DFT results

When monoclinic Bi4TeSeS (space group P21/m) is calculated with r²SCAN+D3(BJ), the ΔHf is -0.28 eV per atom.